First-principles data

| compound | symmetry | case | expt. | method | remark | result |
|---|---|---|---|---|---|---|
| RuIr | Pmma | (001) surface, 9.4 Å film | - | PBEsol+DMFT | - | largest lasting moment of a d shell in the paramagnet 0.271 μB; largest instantaneous moment of a d shell 1.616 μB; mass enhancement of the quasiparticles 1.163 |
| Cs2SO3 | P-3m1 | - | Cs2SO3 (phase not stated): formation enthalpy -1134.7 kJ/mol (single crystal, 298 K) | DFT-PBEsol | - | formation energy -1.8 eV/atom |
| HfZr4Zn5 | P4/mmm | - | - | r²SCAN+rVV10 | - | volume 18 Å³/atom |
| C15 TiCo2 | Fd-3m | Sb_{Ti}, 1 in 16 | - | DFT (LDA) | - | density of states within about 0.4 eV of the Fermi level 1.407 states/eV per atom |
| Nb4Pt | Fmmm | neutral Nb-on-Pt antisite, 35-atom cell, Nb-rich | - | r²SCAN+SOC | doubtful: it includes the strain energy of another functional's geometry | formation energy -0.2 eV |
| (010) Pb3SSe2 surface | P21/m | 8.5 Å film | - | WC | doubtful: it includes the strain energy of another functional's geometry | surface energy 0.4 J/m2 |
| (11-20) CsSnSb surface | P63mc | 6.7 Å film | - | hybrid DFT (HSE06) | - | surface energy 0.2 J/m2 |
| (100) MnCo surface | Pmma | 7.8 Å film | - | CHGNet 0.3.0 (machine-learned potential) | - | surface energy 1.3 J/m2 |
| Ti6Al2O | - | (0001) film, about 9 Å thick (on the ordered crystal's own axes), with Zr for the outermost Ti | - | DFT (r2SCAN) | - | density of states within about 0.2 eV of the Fermi level 0.883 states/eV per atom; spin polarisation near the Fermi level 24.65 %; largest spin moment on one atom 0.409 μB |
| Sc2Pt4AlSi | Amm2 | Zn_{Pt} (next to 2 Al, 4 Pt, 4 Sc and 1 Si), 1 in 24 | - | DFT (r2SCAN) | - | lattice constant a 7.106 Å; lattice constant b 3.596 Å; lattice constant c 10.09 Å; mean distance from the doped site to its 11 nearest neighbours 2.812 Å; change in volume per atom 0.020 % |
| PrC3O6H3 | R3m | P_{O} (3-fold site), 1 in 12 | - | HSEsol | doubtful | computed widest gap near the Fermi level 1.742 eV |
| VSnS4 | C2/m | - | - | rVV10 | - | lattice constant a 23.36 Å; lattice constant b 3.523 Å; lattice constant c 6.392 Å; density 3.898 g/cm³; mean distance to the nearest neighbour 2.417 Å; β of the conventional cell 105.2 ° |